Calculated properties

formula	space group	theory	Voigt–Reuss–Hill shear modulus [GPa]	VRH Young's modulus [GPa]	elastic modulus C11 [GPa]	elastic modulus C12 [GPa]	elastic modulus C13 [GPa]	elastic modulus C33 [GPa]
HgGa2S4	P-42m	PET-OMAD-S+D3(BJ) (machine-learned potential)	23.82	61.82	77.04	55.41	34.91	63.70